Sr4H5F3 [P-43m] | EV93 | hole effective mass (harmonic mean over directions): 1.390 m_0
AlCsTe2 [C2/c] | LDA | hole effective mass (harmonic mean over directions): 0.920 m_0
CdMgSe4Zn2 [R3m] | r2SCAN+D3(BJ) | hole effective mass (harmonic mean over directions): 0.411 m_0
CaCl2Cs2I2 [I4/mmm] | LDA | hole effective mass (harmonic mean over directions): 1.164 m_0